DFT results

r²SCAN with hybrid band edges predicts that amorphous Ta0.9Nb0.1O2.5 on GaN (remark: a learned potential made the glass) has a hole barrier from GaN into Ta$_{0.9}$Nb$_{0.1}$O$_{2.5}$ of 1.26 eV. r²SCAN with HSE06 band edges predicts that Ru3W on amorphous HfO2 (remark: a learned potential made the glass; doubtful) has a Schottky barrier height for holes of 3.54 eV. r²SCAN with hybrid band edges predicts that amorphous NbYO4 on GaN (remark: a learned potential made the glass) has a hole barrier from GaN into NbYO$_{4}$ of 1.34 eV. r²SCAN with HSE06 band edges gives a film of Pb$_{3}$Sr on amorphous HfO$_{2}$ (remark: a learned potential made the glass; doubtful) a Schottky barrier height for holes of 4.43 eV. r²SCAN with HSE06 band edges gives AgRe on amorphous ZrO2 (remark: a learned potential made the glass; doubtful) a Schottky barrier height for holes of 3.90 eV. r²SCAN+rVV10 with HSE06 band edges predicts that a TbHg (110) [Pm$\bar{3}$m]/Ge$_{4}$As$_{2}$Te$_{7}$ (0001) [R$\bar{3}$m] stack (remark: this method failed a lab check: a barrier's change between two metals on one substrate; 4f levels left out) has a Schottky barrier height for holes of 0.226 eV. r²SCAN with HSE06 band edges predicts that a film of ScTi on amorphous ZrO$_{2}$ (remark: a learned potential made the glass; doubtful) has a Schottky barrier height for holes of 4.25 eV. r²SCAN with HSE06 band edges predicts that a film of Tl$_{3}$Lu on amorphous HfO$_{2}$ (remark: a learned potential made the glass; doubtful) has a Schottky barrier height for holes of 4.42 eV. r²SCAN with HSE06 band edges predicts that a film of Ga$_{3}$Zr on amorphous HfSiO$_{4}$ (remark: a learned potential made the glass; doubtful) has a Schottky barrier height for holes of 4.64 eV. r²SCAN with HSE06 band edges gives Re3Ti on amorphous Al2O3 (remark: a learned potential made the glass; doubtful) a Schottky barrier height for holes of 4.46 eV. r²SCAN with HSE06 band edges gives a film of Ir$_{3}$Sr on amorphous HfSiO$_{4}$ (remark: a learned potential made the glass; doubtful) a Schottky barrier height for holes of 4.89 eV. r²SCAN+rVV10 with HSE06 band edges gives Bi (0001)/1L PbI$_{2}$ (remark: this method failed a lab check: a barrier's change between two contacts, against spectra) a Schottky barrier height for holes of 2.67 eV.